With GGA-PBEsol, we obtain for monoclinic GaAlB₂As₄ in Pm a ΔHf of 0.03 eV/atom. Calculations on tetragonal Hf₂NbBi in P4/mmm with PET-OMat-S (machine-learned potential) yield a ΔHf of -0.10 eV/atom.